Calculated properties

With PET-OMat-S (machine-learned potential), we obtain for SnZnSSe in No. 156 an average volume per atom of 28.7 Å^3/atom.